First-principles data

Within ωB97X-D3(BJ), gaseous Al(NH2)⁺ (doublet, cation of: amidoaluminium) is found to have a zero-point energy of 0.659 eV.

Within ωB97X-D3(BJ), gaseous SbI2 (name: antimony diiodide) is found to have a zero-point energy of 0.032 eV.

Within ωB97X-D3(BJ), gaseous C2H3Cl (name: chloroethylene) is found to have a zero-point energy of 1.174 eV, a lowest harmonic wavenumber of 405 cm-1 and a highest harmonic wavenumber of 3275 cm-1.

gaseous GeFI2⁻ (singlet, anion of: fluorodiiodogermyl radical) was studied in ωB97X-D3(BJ), where its zero-point energy equals 0.084 eV.